{"formula": "CaMgO2", "sg": "R-3m, No. 166", "xc": "PBE0@PBE", "calculated VBM–CBM gap [eV]": 6.89}
{"formula": "rock-salt CsF", "sg": "Fm-3m", "xc": "GW (G0W0@PBE)", "calculated VBM–CBM gap [eV]": 8.30, "lab value": "band gap = 9.9 eV (rocksalt)"}